At the PBEsol level, a single Sb atom adsorbed at a close-packed step of V(110) shows an E(step foot) − E(terrace) of -0.881 eV.

At the RPBE level, a single titanium adatom at an A-type step, with its square microfacet, on Mg(0001) (remark: the adatom is metastable, as it's lower once it enters or rearranges the surface) shows an E(step foot) − E(terrace) of -0.811 eV.

According to PBEsol, a single gold adatom at an A-type step, with its square microfacet, on Pd(111) has an E(step foot) − E(terrace) of -0.800 eV.

At the r2SCAN+rVV10 level, an individual Ag adatom at the Zr(0001) B-step with triangular microfacets (remark: the slab's magnetism may be an artefact) shows an E(step foot) − E(terrace) of -0.363 eV.

At the r2SCAN+rVV10 level, a single Cr atom adsorbed at a close-packed step of Cu(100) shows an E(step foot) − E(terrace) of -0.538 eV.

According to PBEsol, a single Mo adatom at a close-packed step of Nb(110) (remark: the adatom is metastable, as it's lower once it enters or rearranges the surface) has an E(step foot) − E(terrace) of -1.223 eV.

At the RPBE level, an individual Pd adatom at the Ru(0001) B-step with triangular microfacets shows an E(step foot) − E(terrace) of -0.509 eV.

According to r2SCAN+rVV10, an individual Pd adatom at the Au(111) B-step with triangular microfacets has an E(step foot) − E(terrace) of -0.865 eV.